DFT results

* initially unpassivated silicon (111), 2×2 adatom model with rest atoms, after adsorbing 7.8 hydrogen atoms per nm², removal of one surface atom as SiH4(g), 1.53 nm² cell: r²SCAN+rVV10 (remark: not checked against measurements; a rebuilt layer, which a real surface needn't reach; an upper bound) removal energy (at the easiest site found, with any ligands taken from the surface) 3.83 eV
* grain-boundary In in fcc Cu (Σ17 symmetric tilt, (410) plane, [001] axis), one solute atom per 0.79 nm²: r2SCAN meta-GGA (remark: only its sign was checked against measurements) Rice-Wang change in the work of separation per solute atom (negative if embrittling) (solute at its most stable site on either fracture surface) -0.21 eV, change in the work of separation per area (solute at its most stable site on either fracture surface) -0.04 J/m²
* Ta2O5 glass, reaction Ta-O + H2 → Ta-H + H-O of one molecule with one Ta-O bond, at one 2.02 Å bond picked as typical, with the attacked Ta bonded to 6 O, and the leaving O to 2 Ta at an angle of 167° to the bond: r²SCAN+rVV10 (remark: a learned potential made the glass; reducing the cations instead may be far more favourable; the attacked bond doesn't fully break; a higher saddle may lie on the way) zero-point correction to the transition-state energy (relative to the free gas and the empty glass) 0.21 eV
* loss of one I atom from adsorbed CH3I to the Ir(111) surface, leaving CH3* and I*: r²SCAN+rVV10//rev-vdW-DF2 (remark: not checked against measurements) reaction energy (each species adsorbed separately) -1.54 eV
* Zn+Mo co-substituted rocksalt AlN (cation-site fractions: 6.25% Zn, 2.08% Mo), stress-free, one quasi-random Al44Zn3MoN48 cell: DFT (PBEsol) (remark: the same calculation in r2SCAN+rVV10 missed its lab check) energy relative to the wurtzite phase 224.8 meV per formula unit
* the reaction SiF3I* → SiF3* + I* on Ni-terminated δ-Ni2Si(100) (axes b < a < c): r²SCAN+rVV10//rev-vdW-DF2 (remark: not checked against measurements) reaction energy (each species adsorbed separately) -1.62 eV
* amorphous Al2O3 with 7.2 F per nm², surface Al atom (bonded to F and 4 O, and to O of the adsorbate; 1.7 Å below the adsorbate-free surface's top heavy atom) beside intact adsorbed EtOH, coverage 0.90 per nm²: r²SCAN on r²SCAN+rVV10 geometries (remark: one small patch, and a learned potential made the glass; the surface is metastable, as it has a lower form) Bader charge of Al (ground state) 2.53 e, Bader charge of Al (with the core hole, counting its charge) 2.99 e
* SiH4* → SiH3* + H* on Co-precovered Co/Si-terminated CoSi(100) (20.5 Co/nm²), 1.17 nm² cell: RPBE//rev-vdW-DF2 (remark: the barrier may be too low, as DFT didn't follow the whole path) energy of the transition state relative to the gas-phase reactant -1.00 eV